At the DFT-HSE06 level, a carbon-on-oxygen substitution complexed with a carbon-on-oxygen substitution in m-zirconia (charge -1, spin 1/2, on the O site with 4 Zr at a mean 2.21 Å and the O site with 3 Zr at a mean 2.09 Å, about C1 symmetry, nucleus: Zr with 6 O at 2.08 to 2.29 Å and 1 C at 2.38 Å, 3.72 Å from the atom with the most spin) (remark: hardly checked against measurements for such a metal; this charge is never the stable one; the orbital term is left out, and may be large; the isotropic part lacks core polarization) shows an axial hyperfine parameter b of ⁹¹Zr (defined by A∥ = a + 2b) of -4.79 MHz.

According to DD-PBE0 on HSE06 geometries, a fluorine-on-oxygen substitution complexed with a scandium-on-hafnium substitution in HZO (HfZrO₄) (space group No. 7) (polar orthorhombic phase, Hf and Zr in alternate (001) planes, charge +1, spin 1/2, on the O site with 2 Hf and 1 Zr at a mean 2.11 Å, about C1 symmetry, nucleus: Zr with 7 O at 2.09 to 2.24 Å, 2.16 Å from the atom with the most spin) (remark: a lower, rearranged state exists; the isotropic part lacks core polarization) has an axial hyperfine parameter b of ⁹¹Zr (defined by A∥ = a + 2b) of 0.50 MHz.